According to optPBE-vdW, hexagonal TiTa2AlC2 (space group P6_3/mmc) (fixed TiMo2AlC2 cell) has a mean density of states in a window of roughly ±0.4 eV centred on E_F of 0.266 states/eV per atom.
At the LDA level, triclinic Ti8Al2BiSb (space group P-1) shows a calculated energy band gap of 0.00 eV.
According to HSE06, LiLa2C3O9F (space group P-6m2) has a calculated energy band gap of 5.88 eV.
According to HSE12, cubic Ti2TaSn (space group Fm-3m) has a mean density of states in a window of roughly ±0.2 eV centred on E_F of 0.616 states/eV per atom and a Fermi velocity averaged over the Fermi surface of 4.143 10⁵ m/s.
According to PBEsol, rhombohedral ScIn2Ga2N5 (space group R3m) has an elastic stiffness constant C13 of 92.57 GPa, an elastic stiffness constant C33 of 298.2 GPa, an elastic stiffness constant C44 of 42.75 GPa, a ν_VRH of 0.330, a longitudinal wave speed c_L in a polycrystal of 6.234 km/s and an aggregate shear-wave velocity V_S of 3.137 km/s.
At the r2SCAN level, monoclinic MgCd5S4Se2 (space group Cm) shows a unit-cell edge length a of 15.47 Å, a lattice parameter b of 4.197 Å, a length of lattice vector c of 9.981 Å, a theoretical density of 4.634 g cm⁻³, an average nearest-neighbour interatomic distance of 2.540 Å and a β (conventional cell) of 105.2 °.
At the LDA level, InGaP2 (space group Pmc21) shows a mean atomic volume of 22.2 Å³ per atom.
According to SevenNet-l3i5 (machine-learned potential), HfW2C2 (space group Immm) has a lowest optical phonon frequency at Γ (imaginary shown as negative) of 87.07 cm-1.
According to AM05, Y2Ni2Cu (space group Immm) has a calculated energy band gap of 0.00 eV.
At the PET-OMAD-S (machine-learned potential) level, orthorhombic ordered Nb0.5Ta0.5Mo2 (space group Cmm2) shows a Hill-averaged shear modulus G_H of 74.13 GPa, a Hill-averaged Young's modulus of 200.5 GPa, a ν_VRH of 0.352, a longitudinal wave speed c_L in a polycrystal of 5.345 km/s, an aggregate shear-wave velocity V_S of 2.552 km/s and a Debye temperature derived from elastic moduli of 339.2 K.
According to r2SCAN, cubic Be3ZnSe4 (space group P-43m) (at p = 4 GPa) has an average lattice thermal conductivity at 300 K of 33.58 W m-1 K-1 and a mean phonon thermal conductivity κ_ph at 300 K, excluding phonon-isotope scattering of 38.71 W m-1 K-1.
According to r2SCAN, hexagonal Zr4B2SbS (space group P-6m2) has a mean density of states in a window of roughly ±0.2 eV centred on E_F of 0.402 states/eV per atom.